{"formula": "LaYGa2Al2", "sg": "P-3m1", "xc": "DFT-r2SCAN", "L* (CIELAB colour)": 72, "a* value": -3, "b* coordinate in CIELAB colour space": -5, "C*": 6}